When rhombohedral CdPbSSe(112̄0) surface (R3m) (10.6 Å thick film) is calculated with rev-vdW-DF2, the ionization energy is 5.4 eV.